α-cristobalite SiO2(101) with 4.9 single silanols per nm², band of the O-H stretch of OH bonded to Si (the higher in wavenumber of 2 such; one mode per cell) at the reacting site before the step La-O-H* + HfCl4 → La-O-HfCl3* + HCl (earlier: LaCp3 binds at O-H and loses Cp as CpH, then H2O replaces the grafted group's Cp with OH, releasing CpH (twice)), 1.6 nm² cell by rev-vdW-DF2 (remark: such values missed their lab check in r2SCAN+rVV10; other bonds also changed, which the equation doesn't show) → harmonic wavenumber 3708 cm-1